DFT results

Formula, Symmetry, Case, Theory, Remark, Average electron effective mass [m_e]
C7H9NO2Se, P1, fixed C7H9NO2S cell, HISS, doubtful, 2.13
C5H5Cl3Ti, P2_1/m, under 1.5 GPa pressure, HSE06+D3, doubtful, 3.77
KTlAu2I4 (potassium thallium gold iodide), I222, -, GAM, doubtful, 0.82
zirconium trisulphide, Cmcm, -, TPSS, -, 0.72
ordered ZnGeP0.5As1.5, C2, -, r2SCAN meta-GGA, -, 0.07
Sn3GeSi2, C222_1, -, SCAN, -, 0.02
Sn4GeTe5, I4, +2% biaxial strain in the (001) plane, r2SCAN meta-GGA, -, 0.18
SbAlCl6, C2/m, -, r2SCAN+rVV10, -, 5.22